Crystal	Case	Method	Remark	¹⁷O C_Q [MHz]
amorphous InGaZnO4 of low density (4.75 g/cm³)	O atom (bonded to 3 In at 2.04 to 2.13 Å), defect-free, quenched sample 1	LAK on r²SCAN geometries	such values missed their lab check; a learned potential made the glass	5.07